| crystal | system | method | remark | result |
|---|---|---|---|---|
| the second intermediate in the aqueous oxidation of the Si-H bond of Si(SiH3)2(OH)-H (a cluster model of silicon) by peracetic acid | 3 further explicit waters, etchant at 1 mol/L, multistep oxidation; at this point: adduct | B3LYP-D4/C-PCM | - | Si–H_LG distance (LG: leaving group) 1.478 Å |
| the second transition state in the aqueous cleavage of the Si-H bond of Si(SiH3)(SnH3)(OH)-H (a cluster model of SiGeSn) by OH⁻ | 3 further explicit waters, etchant at 1 mol/L, associative path; at this point: Si-H breaks | B3LYP-D4/C-PCM | - | Si–H_LG distance (LG: leaving group) 3.339 Å; magnitude of the imaginary wavenumber 118 cm^-1 |
| intermediate in the gas-phase oxidative addition of SiH$_2$Cl$_2$ to RhCl(CO) to give RhH(SiHCl$_2$)Cl(CO) | triplet, with both the old and the new bonds | ωB97X-D3(BJ) | - | r_Si–H (bond cleaved in the reaction) 1.55 Å; Si–H Mayer BO (bond cleaved in the reaction) 0.70; d(Rh–Si) for the bond formed by the reaction 2.55 Å; MBO(Rh–Si) for the bond formed during the reaction 0.36; d(Rh–H) for the bond formed by the reaction 1.84 Å; MBO(Rh–H) for the bond formed during the reaction 0.28 |
| the intermediate in the aqueous cleavage of the Si-H bond of SiH(GeH3)2-H (a cluster model of SiGe) by HF | 3 further explicit waters, etchant at 1 mol/L, associative path; at this point: adduct | B3LYP-D4/C-PCM | - | Si–H_LG distance (LG: leaving group) 1.487 Å; length of the new Si-F bond 1.869 Å; angle between the newly bound group and the leaving group at the reaction center 88 deg |
| gaseous SiH2Et2 | - | PBE0-D3(BJ) | - | Si-H bond length (central atom to ligand) 1.492 Å; Si-C bond length (central atom to ligand) 1.879 Å; intrinsic atomic orbital charge on the central Si 0.81 e; net Bader charge on the Si center 2.75 e |
| intermediate in the aqueous cleavage of the Si-H bond of Si(OSiH3)3-H (a cluster model of silicon's native oxide) by water (helped by NH3) | 3 further explicit waters, etchant at 1 mol/L, associative path; at this point: adduct | B3LYP-D4/C-PCM | - | Si–H_LG distance (LG: leaving group) 1.487 Å |
| gaseous SiHMe | name: hydrido(methyl)silicon | ωB97X-D3(BJ) | - | distance from central Si to ligand H 1.525 Å; Si-C internuclear distance 1.893 Å; θ_C-Si-H 95 deg |
| the first transition state in the aqueous cleavage of the Si-H bond of Si(BH3⁻)(SiH3)(OH)-H (a cluster model of silicon with boron) by F⁻ | 3 further explicit waters, etchant at 1 mol/L, associative path; at this point: Si-F forms | B3LYP-D4/C-PCM | continuum solvation is poor at so high a charge | Si–H_LG distance (LG: leaving group) 1.579 Å; magnitude of the imaginary wavenumber 108 cm^-1; Si···F distance for the bond being formed 2.168 Å; angle between the incoming and leaving groups at the reaction center 166 deg |
| intermediate in the gas-phase oxidative addition of SiH$_4$ to CuCl to give CuH(SiH$_3$)Cl | singlet, with both the old and the new bonds | ωB97X-D3(BJ) | - | r_Si–H (bond cleaved in the reaction) 1.57 Å; Si–H Mayer BO (bond cleaved in the reaction) 0.59; d(Cu–Si) for the bond formed by the reaction 2.45 Å; MBO(Cu–Si) for the bond formed during the reaction 0.43; d(Cu–H) for the bond formed by the reaction 1.60 Å; MBO(Cu–H) for the bond formed during the reaction 0.38 |
| the second transition state in the aqueous cleavage of the Si-H bond of Si(SiH3)3-H (a cluster model of silicon) by water | 3 further explicit waters, in pure water, associative path; at this point: Si-H breaks and 2 H transfers | B3LYP-D4/C-PCM | - | Si–H_LG distance (LG: leaving group) 1.749 Å; magnitude of the imaginary wavenumber 606 cm^-1 |
| the transition state of the gas-phase silylation SiH(CH3)3 + Si2H6 → CH3Si(CH3)2SiH3 + SiH4 | singlet path | ωB97X-D3(BJ) | - | incipient Si–H bond distance 1.63 Å; Mayer bond order of the developing silicon–hydrogen bond 0.46 |
| gaseous SiH2⁺ | doublet, cation of: silylene | ωB97X-D3(BJ) | - | distance from central Si to ligand H 1.486 Å; angle subtended at Si by two H atoms 120 deg |
| the gas-phase insertion SiH2(CH3)2 + SiH2 → CH3SiH(CH3)SiH3 | - | ωB97X-D3(BJ) | - | Si···H distance for the cleaved bond in the product 3.19 Å; Mayer bond order of the broken Si-H bond in the product 0.00; Si-Si distance (new bond in the product) 2.33 Å; Si-Si Mayer bond order (new bond in the product) 0.94; product Si-H bond length (bond formed by the reaction) 1.49 Å; Mayer bond order of the new Si-H bond in the product 0.95 |
| gaseous SiHFBr2⁺ | doublet, cation of: dibromofluorosilane | ωB97X-D3(BJ) | - | Si-H internuclear distance 1.457 Å; Si-F internuclear distance 1.556 Å; distance from central Si to ligand Br 2.226 Å; angle subtended at Si by two Br atoms 81 deg; θ_Br-Si-F 112 deg; smallest Br–Si–H bond angle 115 deg |
| the second transition state in the aqueous cleavage of the Si-H bond of SiF3-H by HF | 3 further explicit waters, etchant at 1 mol/L, associative path; at this point: Si-O forms | B3LYP-D4/C-PCM | - | Si–H_LG distance (LG: leaving group) 1.467 Å; magnitude of the imaginary wavenumber 67 cm^-1; Si···O distance for the bond being formed 2.858 Å; angle between the incoming and leaving groups at the reaction center 70 deg |
| first transition state in the aqueous cleavage of the Si-H bond of Si(GeH3)(SiH3)(OH)-H (a cluster model of SiGe) by F⁻ | 3 further explicit waters, etchant at 1 mol/L, associative path; at this point: Si-F forms | B3LYP-D4/C-PCM | - | Si–H_LG distance (LG: leaving group) 1.487 Å; magnitude of the imaginary wavenumber 97 cm^-1; Si···F distance for the bond being formed 2.206 Å; angle between the incoming and leaving groups at the reaction center 80 deg |
| gas-phase TS for protolytic formation of SiHCl$_2$OOH from SiH$_2$Cl$_2$ and H$_2$O$_2$ with release of H$_2$ | singlet path | ωB97X-D3(BJ) | - | breaking Si–H bond length 1.71 Å; MBO(Si–H) for the breaking bond 0.56; breaking H–O bond length 1.14 Å; MBO(H–O) for the breaking bond 0.52; incipient Si–O bond distance 1.81 Å; Mayer bond order of the developing silicon–oxygen bond 0.82 |
| gaseous SiH(OMe) | name: hydrido(methoxo)silicon | ωB97X-D3(BJ) | - | distance from central Si to ligand H 1.545 Å; Si-O internuclear distance 1.640 Å; θ_H-Si-O 97 deg |
| gaseous SiHF2Cl | name: chlorodifluorosilane | ωB97X-D3(BJ) | - | Si-H internuclear distance 1.462 Å; distance from central Si to ligand F 1.582 Å; Si-Cl internuclear distance 2.018 Å; θ_Cl-Si-F 109 deg; θ_Cl-Si-H 112 deg; angle subtended at Si by two F atoms 108 deg |
| first transition state in the aqueous oxidation of the Si-H bond of Si(SiH3)2(OH)-H (a cluster model of silicon) by H2O2 | 3 further explicit waters, etchant at 1 mol/L, multistep oxidation; at this point: Si-O forms and 3 H transfers | B3LYP-D4/C-PCM | - | Si–H_LG distance (LG: leaving group) 1.554 Å; magnitude of the imaginary wavenumber 558 cm^-1; Si···O distance for the bond being formed 1.895 Å; angle between the incoming and leaving groups at the reaction center 173 deg |
| the second transition state in the aqueous cleavage of the Si-H bond of Si(SiH3)F2-H (a cluster model of silicon) by HF2⁻ | 3 further explicit waters, etchant at 1 mol/L, associative path; at this point: Si-F forms and H transfer | B3LYP-D4/C-PCM | - | Si–H_LG distance (LG: leaving group) 1.485 Å; magnitude of the imaginary wavenumber 188 cm^-1; Si···F distance for the bond being formed 2.234 Å; angle between the incoming and leaving groups at the reaction center 79 deg |
| second transition state in the aqueous oxidation of the Si-H bond of SiH(GeH3)F-H (a cluster model of SiGe) by peracetic acid | 3 further explicit waters, etchant at 1 mol/L, multistep oxidation; at this point: H-O forms, Si-H breaks, O-O breaks and H transfer | B3LYP-D4/C-PCM | - | Si–H_LG distance (LG: leaving group) 1.580 Å; magnitude of the imaginary wavenumber 546 cm^-1 |
| transition state of the gas-phase oxidative addition WCp2 + SiH4 → WH(SiH3)Cp2 | singlet path | ωB97X-D3(BJ) | spin-contaminated | breaking Si–H bond length 1.50 Å; MBO(Si–H) for the breaking bond 0.85; incipient W–Si bond distance 3.57 Å; Mayer bond order of the developing tungsten–silicon bond 0.12; incipient W–H bond distance 2.47 Å; Mayer bond order of the developing tungsten–hydrogen bond 0.09 |
| intermediate in the aqueous cleavage of the Si-H bond of Si(OH)3-H by HF | 3 further explicit waters, etchant at 1 mol/L, associative path; at this point: adduct | B3LYP-D4/C-PCM | - | Si–H_LG distance (LG: leaving group) 1.485 Å; length of the new Si-F bond 1.737 Å; angle between the newly bound group and the leaving group at the reaction center 89 deg |